Formula	Symmetry	Theory	Bulk modulus [GPa]
Cl4 Mo3 S7	P2₁/c	r²SCAN+rVV10	19
Au1 Br5 Cs2	I4mm	r²SCAN+rVV10	16
Li3Al2CrO6	C2/m	r²SCAN	151
C₆H₄O₄N₂	P1̄	r²SCAN+rVV10	25
Re1 Si1 Ta1	P6̄2m	r²SCAN+rVV10	281
Sb1 Sc3 Te2	R3̄m	r²SCAN+rVV10	71
Cu2 Ga2 Tb1	P4/nmm	r²SCAN	106
Ta1 Te6 Zr2	C2/m	r²SCAN+D4	27
Co5 Ga1	C2/m	r²SCAN	189
Ba7Ca(O2)8	Cm	GGA-PBEsol	72
PrNiGe	Pnma	r²SCAN	70
Sc5 Si4	Cmce	r²SCAN	92
Al7 Ba2 Mg1	P4̄m2	r²SCAN+rVV10	52
Cu1 Hf1 Na1 Se3	Pnma	r²SCAN+rVV10	43
Ca3TeO6	P21/c	r²SCAN+rVV10	130
Ba4 C2 Cu1 Li1 O10	I4̄2m	r²SCAN	77
D023 ZrAl3	I4/mmm	r²SCAN	110
La2PtSi	Amm2	r²SCAN	71
Mg6Sn2Ge	P-3m1	r²SCAN	49
Y2Cr2O7	Fd-3m	r²SCAN	210
C16 Nb8 Pd1 Ti7	P1̄	r²SCAN	278
Zr2Ir	I4/mcm	r²SCAN	140
B1 Rh6 Sc2	Fm3̄m	r²SCAN+rVV10	221
Al1 P1 Se1 Zn1	R3m	r²SCAN	77